{"formula": "FeCo4Ni", "sg": "P3m1", "case": "(11-20) surface, 4.9 Å film", "xc": "HSE12", "remark": "doubtful: the run may have ended in a false, metastable or unconverged electronic or spin state", "highest spin moment of any atom [μB]": 3.364}
{"formula": "monoclinic Rb2NaMnO4", "sg": "P21/m", "xc": "DFT (PBEsol)", "highest spin moment of any atom [μB]": 1.444}
{"formula": "BaCuO6I", "sg": "P312", "xc": "TASK", "highest spin moment of any atom [μB]": 0.945}
{"formula": "rhombohedral BaMnF6", "sg": "R-3m", "xc": "DFT-LDA", "highest spin moment of any atom [μB]": 2.652, "MAE per atom (> 0 for easy axis) [meV atom⁻¹]": -0.012, "E_MCA/V (easy axis positive) [MJ/m³]": -0.139, "μ_orb of the most magnetic element [μB]": -0.014}
{"formula": "orthorhombic copper metagermanate", "xc": "PBEsol+SOC", "remark": "not the ground state", "highest spin moment of any atom [μB]": 0.613, "maximum on-site orbital magnetic moment (absolute value) [μB]": 0.038}
{"formula": "triclinic Y2CuS2Te2O14", "sg": "P-1", "xc": "r2SCAN meta-GGA", "highest spin moment of any atom [μB]": 0.698}
{"formula": "MgMn2F6", "sg": "R-3", "case": "(0001) surface, 10.1 Å film", "xc": "HSE06 hybrid DFT", "highest spin moment of any atom [μB]": 4.485}
{"formula": "Fe2PVO7", "case": "(010) film, about 8 Å thick ({11-20} on the underlying hexagonal axes), with S for the outermost O", "xc": "HSE06 hybrid DFT", "highest spin moment of any atom [μB]": 3.512}
{"formula": "cubic Sc2IrCo", "sg": "Fm-3m", "case": "(110) surface, 4.4 Å film", "xc": "BEEF-vdW", "highest spin moment of any atom [μB]": 0.000}
{"formula": "monoclinic Cu2NiSnO4", "sg": "P2/m", "xc": "N12", "highest spin moment of any atom [μB]": 1.472}
{"formula": "Gd2ZrO5", "sg": "Cmcm", "case": "(001) surface, 5.4 Å film", "xc": "DFT (PBEsol)", "highest spin moment of any atom [μB]": 6.769}
{"formula": "tetragonal plutonium(III) oxybromide", "sg": "P4/nmm", "xc": "optPBE-vdW", "highest spin moment of any atom [μB]": 4.995}